Computed values

Ba8AuIn2 (No. 12); r2SCAN; shortest distance between two atoms: 3.439 Å
Co4PdAl5 (P4/mmm), (110) surface, 6.0 Å film; PBEsol; mean distance to the nearest neighbour: 2.446 Å; distance between the film's outermost nuclei: 4.168 Å; shortest distance between two atoms: 2.393 Å
D022 TaPd3 (I4/mmm), Mn substituting for Pd (site 1 of 2), 1 in 27; HSE06 (remark: doubtful); substitution energy: 0.9 eV
TaWMoP3 (No. 25), neutral V(Ta) center (site 2 of 2), 48-atom cell, from the pure elements; SevenNet-l3i5 (machine-learned potential); defect formation energy: 2.2 eV
Sr2CoO2Cl2 (No. 139); r2SCAN; density of states within about 0.4 eV of the Fermi level: 0.098 states/eV per atom; spin polarisation near the Fermi level: -41.71 %; largest spin moment on one atom: 2.420 μB
ThNF (thorium nitride fluoride) (No. 166), (10-10)-oriented surface, 3.4 Å film; sX-LDA; ionization energy: 5.4 eV
IrCu3 (11-20) surface (No. 166), 6.5 Å film; r2SCAN+SOC; density of states within about 0.2 eV of the Fermi level: 0.689 states/eV per atom
Ba2CdB2O6, (100)-oriented slab, about 8 Å thick, with Ca for the outermost Ba; PBEsol; electron affinity: 2.9 eV
Fe2Zr3Si4, (010)-oriented slab, about 8 Å thick (on the ordered crystal's own axes), with Co for the outermost Fe; r2SCAN (remark: doubtful); work function: 4.4 eV
YFePdSi2 (I-4m2), neutral Fe interstitial, 25-atom cell; PBEsol; density of states within about 0.4 eV of the Fermi level: 0.635 states/eV per atom
Ag6InAu (Pmm2); SG4; density of states within about 0.4 eV of the Fermi level: 0.285 states/eV per atom
MgZn2SSe2 (100) surface (No. 119), 6.0 Å film; HSE03 (remark: doubtful: it includes the strain energy of another functional's geometry); surface energy: 0.5 J/m2
ordered In0.25Ga0.75 (No. 99); PBEsol; lattice constant a: 4.144 Å; lattice constant c: 4.616 Å
CrSeBr (P3m1); rMS-RPBEl (remark: doubtful: it includes the strain energy of another functional's geometry); energy of formation: -0.7 eV/atom
TiMoTe4 (P-3m1), Se substituting for Te (site 1 of 4), 1 in 24; vdW-DF2 (remark: doubtful: it includes the strain energy of another functional's geometry); substitution energy: -0.8 eV
LaUAs2 (No. 123); SevenNet-0 (machine-learned potential); volume: 27 Å³/atom